Simulation summary

LDA predicts that Si3GeS8 (P1) (remark: doubtful: it includes the strain energy of another functional's geometry) has a mixing energy relative to SiS2 and GeS2 in the P21/c structure of 0.549 meV/atom.